| compound | symmetry | method | remark | ΔH_mix relative to Ti3Ir (Pm-3n) and Zr3Ir (Pm-3n) [meV/atom] |
|---|---|---|---|---|
| Ir1 Ti2 Zr1 | Ama2 | PBEsol | doubtful: the cell and its end members may not have kept one structure | 41.22 |